- (2×1)-reconstructed bare diamond(100) surface with unbuckled dimers, O atom (bonded to Mo, and to C of the surface) of intact adsorbed MoO2Cl2, adsorbed at a surface density of 0.99 × 10¹⁴ per cm²: r2SCAN ΔSCF on r2SCAN+rVV10 geometries (remark: not checked against measurements; partly dissociated, with a bond stretched by over 18%) EB(O 1s) − EB(O 1s, O bonded to Mo in MoO2Cl2 gas) -1.40 eV, O 1s binding-energy shift excluding final-state relaxation, relative to O bound to Mo in gaseous MoO2Cl2 -0.15 eV, final-state component ΔE_final of the O 1s shift from O bonded to Mo in MoO2Cl2 gas -1.25 eV
- non-crystalline In–Ga–Zn oxide with [In]:[Ga]:[Zn] = 1:3:2, O atom (neighbours Ga at 1.78 Å (which has 4 O), In at 2.04 Å (5 O), In at 2.13 Å (5 O)), defect-free quenched configuration #8: HSE06 ΔSCF on r2SCAN geometries (remark: not checked against measurements; a learned potential made the glass) O 1s chemical shift in binding energy, referenced to the average of all O sites in the defect-free film -0.44 eV
- α-cristobalite SiO2(101) with 4.9 single silanols per nm², O atom (in a molecule with no bond to the surface; bonded to C and Ni; one of 4 alike) of intact adsorbed Ni(acac)2, coverage 0.61 per nm²: PBEsol ΔSCF on r2SCAN+rVV10 geometries (remark: not checked against measurements) core-level O 1s binding-energy shift (relative to O bonded to C and Ni in gaseous Ni(acac)2) 0.82 eV
- non-crystalline In–Ga–Zn oxide with [In]:[Ga]:[Zn] = 3:1:2, O atom (neighbours Ga at 2.00 Å (which has 4 O), Ga at 2.07 Å (5 O), Zn at 2.14 Å (4 O), In at 2.16 Å (5 O); 2.42 Å from the defect) at an O vacancy holding one H (charge +1; as H on metal; the missing O was bonded to 3 In and 1 Ga; nearest metals Ga at 1.9 Å, In at 2.2 Å, In at 2.3 Å, In at 2.7 Å and Zn at 3.0 Å): r2SCAN ΔSCF (remark: not checked against measurements; a learned potential made the glass; without the cell's charged background, about 0.2 eV higher per unit of positive charge) O 1s chemical shift in binding energy, referenced to the average of all O sites in the defect-free film 0.17 eV
- cubic scandia, vacancy–hydrogen complex (V_Sc–H_i), charge 0, on the Sc site with 6 O at 2.08 to 2.16 Å, atom: O with 1 O at 1.51 Å and 3 Sc at 2.17 to 2.31 Å, 4.3 Å from the defect: PBEsol ΔSCF on r2SCAN geometries (remark: such values missed their lab check; less sure, as charge may have moved towards the hole) O 1s BE shift vs. pristine crystal 2.58 eV
- Ru(0001), with a full layer of H in fcc hollows, O atom (in C8H21HfO4; bonded to C and Hf; O-C 1.41 Å, O-Hf 1.94 Å; one of 2 alike) of reacted Hf(OEt)4 (turned into C8H21HfO4 (with H from the slab, on Ru)), coverage 0.63 per nm²: RPBE ΔSCF on r2SCAN+rVV10 geometries (remark: not checked against measurements; other products may be lower) core-level O 1s binding-energy shift (relative to O bonded to C and Hf in gaseous Hf(OEt)4, a mean over 4 such atoms, after adding the adsorbate-free surface's work function) -0.99 eV
- nitrided SiO2 on Si(001), O atom (bonded to 1 P at 1.63 Å and 1 Si at 1.64 Å with an angle of 135°; bonded to the added P; 5.6 Å into the amorphous SiO2 from the other interface) at a Si dangling bond (backed by three O) with P in place of the Si (charge 0; 5.9 Å into the amorphous SiO2 from the interface) in a stack: PBEsol ΔSCF on HSE06 geometries (remark: atoms' shifts narrowly missed their lab check; one small model of the interface) O 1s core-level shift (CLS) referenced to the same atom in the defect-free cell 0.00 eV, initial-state component of the O 1s CLS vs. the same atom in the defect-free cell 0.34 eV, final-state contribution to the O 1s core-level shift relative to the same atom without the defect -0.34 eV
- MgO [Fm-3m], B on Mg's site next to Ga on Mg's site, charge 0, atom: O with 1 B at 1.38 Å and 3 Mg at 2.02 to 2.25 Å, 1.4 Å from the defect: r2SCAN ΔSCF (remark: such values missed their lab check) O 1s BE shift vs. pristine crystal 1.01 eV, O 1s BE shift due to initial-state effects, relative to the perfect lattice 1.17 eV, final-state relaxation contribution to the O 1s BE shift from the perfect-lattice value -0.16 eV
- bare amorphous InGaZnO4 substrate, O atom (bonded to C; one of 5 alike) of intact adsorbed dicobalt hexacarbonyl tert-butylacetylene, adsorbed at a surface density of 0.86 × 10¹⁴ per cm²: r2SCAN ΔSCF on r2SCAN+rVV10 geometries (remark: not checked against measurements; one small patch, and a learned potential made the glass; less sure, as electrons probably drifted into a level that the hole pulls down) core-level O 1s binding-energy shift (relative to O bonded to C in gaseous CCTBA) -0.10 eV
- amorphous In-Ga-Zn oxide (In:Ga:Zn = 1:3:6), O atom (neighbours Ga at 1.84 Å (which has 4 O), Zn at 1.91 Å (4 O), Zn at 1.96 Å (4 O); 3.57 Å from the defect) at an O vacancy holding one H (charge -1; as H on metal; the missing O was bonded to 2 Ga and 1 Zn; nearest metals Ga at 1.7 Å, Zn at 1.9 Å, Ga at 2.5 Å, Zn at 3.2 Å and Ga at 3.3 Å): HSE06 ΔSCF on r2SCAN geometries (remark: not checked against measurements; a learned potential made the glass; it may ionize in a larger cell; metals trap two of the electrons, and in HSE06 such forms are almost never as stable as charge +1; without the cell's charged background, about 0.2 eV higher per unit of positive charge) O 1s chemical shift in binding energy, referenced to the average of all O sites in the defect-free film -0.73 eV
- bare Pd(111), O atom (bonded to C, and to Pd of the surface; accepting an H bond from O) of intact adsorbed hexafluoroacetylacetone (enol), coverage 0.95 per nm²: RPBE ΔSCF on r2SCAN+rVV10 geometries (remark: not checked against measurements) core-level O 1s binding-energy shift (relative to O bonded to C in gaseous Hhfac, after adding the adsorbate-free surface's work function) -3.36 eV
- amorphous Al2O3 on amorphous InGaZnO4, O atom (bonded to 3 Al at 1.80 to 1.91 Å; 1.9 Å from the defect's centre; 5.2 Å into the amorphous Al2O3 from the interface) at an O vacancy with added 2 F (charge 0; 5.6 Å into the amorphous Al2O3 from the interface) in a stack: PBEsol ΔSCF on HSE06 geometries (remark: atoms' shifts narrowly missed their lab check; one small model of the interface) O 1s chemical shift from the average binding energy in the bulk-like region of the amorphous Al2O3 in the absence of the defect 0.59 eV, O 1s ΔBE (initial-state part, ref. mean BE inside a-Al2O3 without the defect) 0.58 eV, O 1s final-state shift, referenced to the mean peak position in the interior of the pristine amorphous Al2O3 0.01 eV
- amorphous HfO2 film on amorphous SiO2, O atom (bonded to 1 O at 1.44 Å and 2 Hf at 2.14 Å; 2.5 Å from the defect's centre; 1.0 Å into the amorphous HfO2 from the interface) at interstitial O (charge 0; 0.7 Å into the amorphous SiO2 from the interface) in a stack: PBEsol ΔSCF on HSE06 geometries (remark: atoms' shifts narrowly missed their lab check; one small model of the interface; includes a wider rearrangement of the stack; atoms move off their sites) O 1s chemical shift from the average binding energy in the bulk-like region of the amorphous HfO2 in the absence of the defect 2.30 eV, O 1s ΔBE (initial-state part, ref. mean BE inside a-HfO2 without the defect) 2.08 eV, O 1s final-state shift, referenced to the mean peak position in the interior of the pristine amorphous HfO2 0.22 eV
- non-crystalline In–Ga–Zn oxide with [In]:[Ga]:[Zn] = 1:2:1, O atom (of a hydroxyl; neighbours Ga at 1.87 Å (which has 4 O), Ga at 1.89 Å (5 O); H at 1.016 Å; 1.02 Å from the defect) at interstitial H (charge +1; as a hydroxyl; nearest metals Ga at 2.3 Å, Ga at 2.6 Å, In at 2.7 Å, Ga at 2.8 Å and In at 3.0 Å): r2SCAN ΔSCF (remark: a learned potential made the glass; without the cell's charged background, about 0.2 eV higher per unit of positive charge) O 1s chemical shift in binding energy, referenced to the average of all O sites in the defect-free film 1.28 eV
- amorphous Al2O3 on β-Ga2O3(-201), O atom (bonded to 3 Al at 1.78 to 1.84 Å; 4.6 Å from the defect's centre; 3.6 Å into the amorphous Al2O3 from the other interface) at an O vacancy (charge +2; 5.4 Å into the amorphous Al2O3 from the interface) in a stack: r2SCAN ΔSCF on HSE06 geometries (remark: atoms' shifts narrowly missed their lab check; one small model of the interface; the glass has partly ordered; includes a wider rearrangement of the stack; atoms move off their sites; includes this model's interface dipole) O 1s XPS binding-energy shift relative to the mean peak position in defect-free β-Ga2O3 1.30 eV
- a-GaZnO (Ga:Zn = 1:1), hydroxyl's O at interstitial H (charge -1; with two electrons trapped on metals): LAK ΔSCF on r2SCAN geometries (remark: a learned potential made the glass; without the cell's charged background, about 0.2 eV higher per unit of positive charge; some sites may ionize in a larger cell; most sites include a lasting rearrangement of the glass) avg. ΔBE(O 1s) (33 sites, vs. mean O BE of the defect-free film) 0.92 eV, O 1s chemical shift with respect to the average O 1s binding energy in the defect-free film, lowest of 33 sites 0.09 eV, highest O 1s core-level shift among 33 sites, relative to the mean O 1s binding energy of the defect-free film 1.75 eV, average O 1s BE shift for the 12 sites with 1 Ga and 1 Zn nearest neighbors (vs. the O mean in the defect-free film) 1.00 eV, average O 1s BE shift for the 8 sites with 1 Ga and 2 Zn nearest neighbors (vs. the O mean in the defect-free film) 1.09 eV, avg. ΔBE(O 1s) (6 sites bonded to 2 Zn, vs. mean O BE of the defect-free film) 0.69 eV
- non-crystalline In–Ga–Zn oxide with [In]:[Ga]:[Zn] = 2:1:3, O atom (neighbours Ga at 1.87 Å (which has 4 O), Zn at 2.00 Å (4 O), Zn at 2.01 Å (4 O), In at 2.23 Å (3 O); 3.14 Å from the defect) at an O vacancy holding one H (charge -1; as H on metal; the missing O was bonded to 2 In and 2 Zn; nearest metals Zn at 1.8 Å, Zn at 1.9 Å, In at 2.4 Å, In at 3.1 Å and Zn at 3.5 Å): LAK ΔSCF on r2SCAN geometries (remark: not checked against measurements; a learned potential made the glass; the structure isn't a minimum in HSE06; it may ionize in a larger cell; metals trap two of the electrons, and in HSE06 such forms are almost never as stable as charge +1; without the cell's charged background, about 0.2 eV higher per unit of positive charge) O 1s chemical shift in binding energy, referenced to the average of all O sites in the defect-free film -0.06 eV
- Ir(111), with a quarter layer of O in fcc hollows (2×2), O atom (in C3CoNO4; bonded to C; O-C 1.13 Å) of reacted Co(CO)3(NO) (split into C2CoNO3 (on Ir) and CO (on Ir and O)), coverage 0.98 per nm²: r2SCAN ΔSCF on r2SCAN+rVV10 geometries (remark: not checked against measurements; other products may be lower; a charge-transfer final state, so the main line may lie higher) BE(O 1s) + Φ(adsorbate-free surface) − BE(O 1s, O bonded to C in Co(CO)3(NO) gas) -1.53 eV, electronic relaxation part of the work-function-corrected oxygen 1s XPS shift vs. O attached to C in Co(CO)3(NO) vapour (Φ of the adsorbate-free surface added) -2.16 eV
- amorphous HfO2 film on amorphous In3GaZn2O8, O atom (bonded to 2 Hf at 1.94 to 1.97 Å with an angle of 118°; 2.9 Å from the defect's centre; 6.2 Å into the amorphous HfO2 from the interface) at an O vacancy (charge 0; 5.5 Å into the amorphous HfO2 from the interface) in a stack: r2SCAN ΔSCF on HSE06 geometries (remark: atoms' shifts narrowly missed their lab check; one small model of the interface) O 1s chemical shift from the average binding energy in the bulk-like region of the amorphous HfO2 in the absence of the defect -0.72 eV
- amorphous Al2O3 film on amorphous In3GaZn2O8, O atom (bonded to 1 H at 1.00 Å, 2 In at 2.18 to 2.30 Å and 1 Al at 2.23 Å; bonded to the added H and Al; 6.7 Å into the amorphous In3GaZn2O8 from the interface) at Al on In's site with added H (charge +1; 6.9 Å into the amorphous In3GaZn2O8 from the interface) in a stack: PBEsol ΔSCF on HSE06 geometries (remark: atoms' shifts narrowly missed their lab check; one small model of the interface) O 1s core-level shift (CLS) referenced to the same atom in the defect-free cell 1.67 eV, initial-state component of the O 1s CLS vs. the same atom in the defect-free cell 1.06 eV, final-state contribution to the O 1s core-level shift relative to the same atom without the defect 0.61 eV
- amorphous SiO2 film on amorphous InGaZnO4, O atom (bonded to 3 Si at 1.74 to 1.77 Å; 4.5 Å from the defect's centre; 5.7 Å into the amorphous SiO2 from the interface) at an O vacancy (charge +2; 3.2 Å into the amorphous SiO2 from the interface) in a stack: PBEsol ΔSCF on HSE06 geometries (remark: atoms' shifts narrowly missed their lab check; one small model of the interface; includes a wider rearrangement of the stack; atoms move off their sites; includes this model's interface dipole; not converged with the cell's size) O 1s chemical shift from the average binding energy in the bulk-like region of the amorphous InGaZnO4 in the absence of the defect 4.49 eV, O 1s ΔBE (initial-state part, ref. mean BE inside a-InGaZnO4 without the defect) 2.91 eV
- clean InP(110), O atom (bonded to H and O) of intact adsorbed H2O2, adsorbed at a surface density of 0.68 × 10¹⁴ per cm²: r2SCAN ΔSCF on r2SCAN+rVV10 geometries (remark: not checked against measurements; at best metastable, as a reacted form is lower; less sure, as electrons probably drifted into a level that the hole pulls down) O 1s core-level shift (CLS) referenced to the O with H and O as bonded neighbors in isolated gas-phase H2O2 -3.05 eV, final-state contribution to the O 1s core-level shift vs. gas-phase H2O2 O bonded to H and O -3.52 eV
- hydroxylated monoclinic HfO2(-111), with 2.3 terminal OH and 2.3 bridging OH per nm², O atom (bonded to C; O-C 1.15 Å) of intact adsorbed Cr(CO)6, coverage 0.76 per nm²: HSE06 ΔSCF on r2SCAN+rVV10 geometries (remark: not checked against measurements; a bond of the surface opens) EB(O 1s) − EB(O 1s, O bonded to C in Cr(CO)6 gas) -1.84 eV
- bare θ-TaN(0001), ending in Ta, O atom (bonded to 3 Ta of the surface) of reacted acetic acid (split into C2H3O (on Ta), O (on Ta) and H (on Ta)), adsorbed at a surface density of 1.12 × 10¹⁴ per cm²: RPBE ΔSCF on r2SCAN+rVV10 geometries (remark: not checked against measurements; the surface is metastable, as it has a lower form; other products may be lower) BE(O 1s) + Φ(adsorbate-free surface) − BE(O 1s, O bonded to C in AcOH gas) -2.60 eV
- a-InZnO (In:Zn = 2:1), O atom (neighbours In at 2.08 Å (which has 6 O), In at 2.10 Å (5 O), In at 2.23 Å (3 O); 2.43 Å from the defect) at an O vacancy with one H 3.1 Å away (charge -1; as H on metal; the missing O was bonded to 3 In; the metals nearest to the vacant site are In at 1.5 Å, In at 2.1 Å, In at 2.4 Å, Zn at 2.4 Å and In at 3.6 Å): LAK ΔSCF on r2SCAN geometries (remark: not checked against measurements; a learned potential made the glass; it may ionize in a larger cell; metals trap two of the electrons, and in HSE06 such forms are almost never as stable as charge +1; includes a lasting rearrangement of the glass; without the cell's charged background, about 0.2 eV higher per unit of positive charge) O 1s chemical shift in binding energy, referenced to the average of all O sites in the defect-free film -0.68 eV
- amorphous Ga-Zn oxide (Ga:Zn = 1:5), O atom (neighbours Ga at 1.85 Å (which has 4 O), Zn at 1.93 Å (4 O), Zn at 1.96 Å (4 O); 3.1 Å from the defect) at an O vacancy (charge 0; the missing O was bonded to 4 Zn; nearest metals Zn at 1.6 Å, Zn at 1.7 Å, Zn at 1.9 Å, Zn at 2.4 Å and Zn at 3.1 Å): LAK ΔSCF on r2SCAN geometries (remark: not checked against measurements; a learned potential made the glass) O 1s chemical shift in binding energy, referenced to the average of all O sites in the defect-free film -0.12 eV
- non-crystalline In–Ga–Zn oxide with [In]:[Ga]:[Zn] = 4:1:1, hydroxyl's O at interstitial H (charge +1): LAK ΔSCF on r2SCAN geometries (remark: a learned potential made the glass; without the cell's charged background, about 0.2 eV higher per unit of positive charge; some sites aren't minima in HSE06; some sites include a lasting rearrangement of the glass) avg. ΔBE(O 1s) (11 sites bonded to 3 In, vs. mean O BE of the defect-free film) 1.80 eV
- hydroxylated rutile SnO2(110) with 4.7 terminal and 4.7 bridging OH per nm², O atom (in C2H5O; bonded to C, and to Sn of the surface; accepting 2 H bonds from O) of the adsorbed product of the step OH* + EtOH → OEt* + H2O, adsorbed at a surface density of 0.78 × 10¹⁴ per cm²: PBEsol ΔSCF on r2SCAN+rVV10 geometries (remark: not checked against measurements; the product may have lower forms) O 1s core-level shift relative to O bonded to H and C in gaseous EtOH -2.60 eV